Simulation summary

With r²SCAN+rVV10 with HSE06 band edges, we obtain for an Au(001) coating on TeO2(101) an n-type SBH of 1.68 eV.